[DFT-r2SCAN] amorphous In-Ga-Zn-O (In:Ga:Zn = 3:1:1), In atom (with a share of the trapped electrons; neighbours O at 2.15, 2.18, 2.23, 2.53 and 2.65 Å; nearest metal Zn at 3.13 Å; 1.75 Å from the defect) at an O vacancy (charge 0; the missing O was bonded to 2 In and 2 Zn; nearest metals In at 1.6 Å, In at 1.8 Å, Zn at 2.3 Å, Zn at 2.5 Å and Zn at 3.2 Å) (remark: not checked against measurements; a learned potential made the glass; includes a lasting rearrangement of the glass; with the core hole its sign may differ): initial-state In 1s binding-energy shift (relative to its element's mean in the defect-free film) = 0.60 eV, initial-state In 1s binding-energy shift (relative to the same atom without the defect) = 0.22 eV
[rev-vdW-DF2 with HSE06 band edges] Al7GaN8 (Cm, No. 8), Sc_Al center, atomically ordered alloy, substitution at the 2a Wyckoff site, 4 neighbouring N atoms, average site–N distance 1.90 Å, atoms exchanged with the pure elements (remark: not checked against measurements): formation energy with Fermi level in mid gap = 0.20 eV, most stable charge with Fermi level in mid gap = 0.00 e
[RPBE on r2SCAN geometries] Sb on Ti's site in amorphous Ti47N33O20, mean over sites (remark: not checked against measurements; a learned potential made the glass; some hops differ from the host atom's; only 1 site gave a value; sites were chosen for an easy hop of the host's atom): activation energy of the vacancy hop relative to Ti's own (barrier difference less binding) = -1.48 eV
[r2SCAN molecular dynamics] Cl/Si0.5Ge0.5(100)-(2×1) at a coverage of 1 Cl per dimer atom, one impact of a neutral 15 eV Ar atom, normal incidence, aimed at a point 0.1 Å from the middle of the widest gap between the top atoms, trajectory passing 1.85 Å from a Ge atom 1.2 Å below the top and 0.23 Å from a Ge atom 2.5 Å below the top, slab at 0 K, depth measured down from the host's highest atom, negative above it (remark: one trajectory, not a mean): depth of the projectile (at 1.3 fs) = -4.58 Å, depth of the projectile (at 8.9 fs) = -3.93 Å, depth of the projectile (at 16.6 fs) = -3.28 Å, depth of the projectile (at 24.3 fs) = -2.63 Å, depth of the projectile (at 32.2 fs) = -1.98 Å, depth of the projectile (at 40.2 fs) = -1.33 Å
[HISS] beta-trisilicon tetranitride, nearest-neighbor Mg_Si–Ti_Si pair, net spin moment: 1 μB for charge +1, 0 μB for charge 0 (remark: such values missed their lab check): effective phonon energy (charge +1, along the +1/0 configuration coordinate) = 64 meV, relaxation energy (charge 0, from the geometry of charge +1) = 1.02 eV, Huang Rhys factor (charge 0, from the geometry of charge +1) = 13, effective phonon energy (charge 0, along the +1/0 configuration coordinate) = 72 meV, emission width at 0 K (electron capture at charge +1) = 0.68 eV
[DFT-r2SCAN] InAs (space group F-43m) doped with Cl to 1.1×10²¹ cm⁻³ (6.25% substitution of As), periodic array of neutral dopants, at the undoped r2SCAN+rVV10 lattice, site symmetry mm2, no spin-orbit coupling (remark: not checked against measurements; the host is distorted throughout the cell): shift of the valence band edge on doping (aligned at the host's cores) = -0.135 eV, spectral weight kept by the valence band edge = 77 %, share of the valence band edge on Cl = 1.1 %
[DFT-r2SCAN] amorphous ternary oxide containing gallium and zinc in a mole ratio of 1 to 5, Ga atom (bonded to 5 O; 2.75 Å from the defect) at an O vacancy holding two H (charge +2; as one H on metal and a hydroxyl; the missing O was bonded to 4 Zn; nearest metals Zn at 1.9 Å, Zn at 2.0 Å, Zn at 2.4 Å, Zn at 2.7 Å and Zn at 3.5 Å) (remark: not checked against measurements; a learned potential made the glass; without the cell's charged background, about 0.2 eV higher per unit of positive charge; with the core hole its sign may differ): initial-state Ga 1s binding-energy shift (relative to its element's mean in the defect-free film) = 0.22 eV, initial-state Ga 1s binding-energy shift (relative to the same atom without the defect) = 0.00 eV
[ωB97M-V//ωB97X-D3(BJ)] gaseous HfCl3(hmds), name: (bis(trimethylsilyl)amido)trichlorohafnium (remark: not checked against measurements): vertical ionization energy = 9.39 eV, adiabatic ionization energy = 8.77 eV, vertical electron affinity = 0.16 eV, adiabatic electron affinity = 0.91 eV, anion vertical detachment energy = 1.90 eV
[DFT-r2SCAN] interstitial Ti in Si-rich a-SiN:H (13 at.% H), in charge state +4, EF = (E_VBM + E_CBM)/2, averaged over the most favourable site per cell (remark: not checked against measurements; the glass is a bond-switching model; charge or spin leaves the guest in some cells; an electronic state is unsure; the guest binds to a flaw of the glass in some cells): solution energy (against bulk Ti) = 6.09 eV, solution energy (against a free Ti atom) = 1.45 eV
[r2SCAN with half a core hole] amorphous In-Ga-Zn oxide (In:Ga:Zn = 3:2:1), O atom (neighbours Ga at 1.86 Å (which has 4 O), Ga at 1.94 Å (5 O), Zn at 2.05 Å (5 O), In at 2.36 Å (6 O); 2.26 Å from the defect) at an O vacancy (charge +2; the missing O was bonded to 1 In, 2 Ga and 1 Zn; nearest metals In at 2.3 Å, Ga at 2.3 Å, Ga at 2.4 Å, Zn at 2.9 Å and Ga at 3.0 Å), 1 eV broadening, energy scale calibrated to ZnO's measured peak (remark: such values missed their lab check; a learned potential made the glass): onset of the O K-edge absorption (where the cross-section reaches 0.25 Mb) = 532.27 eV, centroid of the O K-edge absorption (over 528 to 548 eV) = 539.18 eV, peak energy of the O K-edge absorption (1st of 3 peaks) = 535.0 eV, peak energy of the O K-edge absorption (2nd of 3 peaks) = 537.4 eV, peak energy of the O K-edge absorption (3rd of 3 peaks) = 539.7 eV
[DFT-HSE06] cubic boron nitride, nearest-neighbor O_N–V_N pair, charge +1, spin 1/2, about Cs symmetry, nucleus: B with 4 N at 1.55 to 1.57 Å, 2.61 Å from the atom with the most spin, mean of 2 alike (remark: this charge is never the stable one): quadrupole coupling eQVzz/h of ¹¹B = -0.15 MHz, net spin on the atom (in its Voronoi cell) = 0.004 electrons, net s spin on the atom (in its PAW sphere) = 0.001 electrons, net p spin on the atom (in its PAW sphere) = 0.001 electrons
[ωB97M-V/SMD//B3LYP-D4] second intermediate in the aqueous cleavage of the Si-O bond of SiF3-OZr(OH)3 (a cluster model of a silicate of Zr) by HF, 3 further explicit waters, etchant at 1 mol/L, associative path; at this point: adduct: Si-O Wiberg bond order (bond to the leaving group) = 0.64, intrinsic atomic orbital charge on the central Si = 2.06 e, intrinsic atomic orbital charge on the leaving O = -0.84 e